Computed values

orthorhombic GeAsSe (space group Pnna, No. 52), Ta in an interstitial position (Ta(i)) by r²SCAN+rVV10 (remark: this charge state isn't settled) => shortest Ta–Se bond length, q = +4 2.41 Å, shortest Ta–Ge bond length, q = +2 2.50 Å, shortest Ta–Ge bond length, q = +1 2.51 Å, shortest Ta–Se bond length, q = 0 2.46 Å, shortest Ta–Se bond length, q = -1 2.49 Å, shortest Ta–Se bond length, q = -3 2.35 Å